Calculated properties

| crystal | space group | case | method | two-signed Seebeck coefficient at 300 K [μV/K] |
|---|---|---|---|---|
| monoclinic Sn3ZnNa2 | Cm, No. 8 | temperature: 300, bands: hse06, doping: 20 | Boltzmann transport in two models of scattering (r²SCAN's bands fitted to HSE06's, with spin-orbit coupling) | 6 |